DFT results

Crystal, Symmetry, Method, Remark, Formation enthalpy [eV atom⁻¹]
CaCoO2, P4/mmm, r2SCAN+rVV10, doubtful: it includes the strain energy of another functional's geometry, -2.2
RuWCN, P63mc, revTPSS, doubtful: it includes the strain energy of another functional's geometry, 0.3
Mg3SeTe2, P63mc, PBE, -, -1.0
MnFePtNi, P4mm, LDA, doubtful: it relaxed to a cell whose proportions differ from the given one's by over 8%, 0.0
LiBaBi, P-6m2, PET-MAD-S 1.6 (machine-learned potential), -, -1.0
YSc2InN4, P2/m, PBE, -, -1.3
ordered MgS0.25Se0.5Te0.25, P3m1, PET-OMAD-S (machine-learned potential), -, -1.1
ordered In0.75Ga0.25, Cmmm, PET-OMat-S (machine-learned potential), -, 0.0
ordered Cs2Zn0.5Hg0.5Cl4, Pm, PBEsol, -, -1.6
KErH2, P-3m1, MACE-MPA-0 (machine-learned potential), -, -0.2
ordered Sn0.75Ge0.25O2, C2/m, MACE-MPA-0+D3(BJ) (machine-learned potential), -, -1.9
ordered Si2.5Ge0.5C2, I-4m2, SCAN, doubtful: it includes the strain energy of another functional's geometry, 0.0